First-principles data

1. Sn2IBr3 (space group C2/m): r²SCAN+rVV10 theoretical band-gap energy 2.29 eV
2. Ti$_{0.515}$Sn$_{0.485}$Se$_{2}$ (space group P$\bar{3}$m1, trigonal), substitutionally disordered alloy: HSE06 hybrid DFT theoretical band-gap energy 0.60 eV
3. Cd0.938Cr0.062Se (space group P63mc), random alloy: HSE06 hybrid DFT theoretical band-gap energy 1.29 eV
4. Ca4Bi1.467P0.533O (space group I4/mmm), random alloy: HSE06 hybrid DFT theoretical band-gap energy 1.57 eV